## monoclinic Ba2Ir2Sn3Zn in Cm, #8
DFT (r2SCAN) results
elastic stiffness constant C46: 0.0 GPa

## rubidium-intercalated graphite (RbC8)
DFT (r2SCAN) results
elastic stiffness constant C44: 4.9 GPa
elastic stiffness constant C55: 4.1 GPa
elastic stiffness constant C66: 271 GPa